Computed values

With r2SCAN with HSE06 band edges, we obtain for the point defect v$_{\mathrm{O}}$ in Pb$_2$B$_2$O$_5$ [P1] (Wyckoff position 1a (0.9, 0.43, 0.41)) (remark: further charges may be stable) an unpaired electron number in the q = +2 state of 0.00, an unpaired electron number in the q = 0 state of 0.00, an unpaired electron number in the q = -1 state of 1 and an unpaired electron number in the q = -2 state of 0.00.
With DFT-r2SCAN, we obtain for the (Ag$_{\mathrm{Zn}}$ + v$_{\mathrm{Zn}}$) complex in zinc-blende ZnS [F$\bar{4}$3m] (remark: the host may rearrange around Ag_Zn–v_Zn(0); Ag_Zn–v_Zn can rearrange into a lower defect) a binding energy E$_b$ for Ag$_{\mathrm{Zn}}^{0}$ + v$_{\mathrm{Zn}}^{0}$ -> (Ag$_{\mathrm{Zn}}$-v$_{\mathrm{Zn}}$)$^{0}$ (> 0 is attractive) of 0.43 eV.
Calculations on a (001)-oriented Al$_2$SeO$_6$ surface [Pnnm] (terminated by a half layer of SeO$_2$ over 2 O, from the bulk band edges) with DFT-r2SCAN yield an ionization energy of 8.46 eV.
Calculations on Be vacancy in BeGeN2 [I-42d] with r2SCAN with HSE06 band edges yield a (-1/-2) double acceptor level above the valence band of 2.05 eV and a (-1/-2) double acceptor level below the conduction band of 2.41 eV.